Computed values

## CH3CH2I(a) → CH3CHI(a) + H(a) on Ru(0001) precovered with 1.3 2,3-dimethylbutadiene/nm², 1.59 nm² cell, dmbd: 2,3-dimethylbutadiene
r²SCAN+rVV10//rev-vdW-DF2 results
remark: the same calculation in rev-vdW-DF2 missed its lab check on clean surfaces' barriers; only an estimate, as no saddle converged; the clean surface's cell may differ in width; the clean surface's value is doubtful; further bonds break past the saddle; the top lies below the separated reactants or products
change in transition-state energy from the clean surface, with both energies relative to the gas: 0.68 eV

## the reaction H2* + Cl* → HCl* + H* on Al-terminated Al3Ta(110) precovered with 8.6 Cl per nm², 1.4 nm² cell
RPBE//rev-vdW-DF2 results
remark: the layer has a lower arrangement that the search missed; the surface itself rearranges; may include a further rebuilding of the surface
change in transition-state energy from the clean surface, with both energies relative to the gas: 1.62 eV

## the reaction SiH3Cl* → SiH2Cl* + H* on Co/Si-terminated CoSi(100) precovered with 1.9 (Cp) per nm², 1.56 nm² cell
rev-vdW-DF2 results
remark: this method missed its lab check on clean surfaces' barriers; the clean surface's value is doubtful; the clean surface's cell may differ in width
change in transition-state energy from the clean surface, with both energies relative to the gas: 0.01 eV

## conversion of surface-bound H2O2 to surface-bound OOH and one H adatom on Mo(110) with acac preadsorbed at an areal density of 2.3 nm⁻², 1.75 nm² cell, acac: acetylacetonate
optB88-vdW//rev-vdW-DF2 results
remark: the same calculation in rev-vdW-DF2 missed its lab check on clean surfaces' barriers; the layer has a lower arrangement that the search missed; only an estimate, as no saddle converged; a reactant or product has no intact minimum; the clean surface's cell may differ in width; the clean surface's value is doubtful
change in transition-state energy from the clean surface, with both energies relative to the gas: 0.50 eV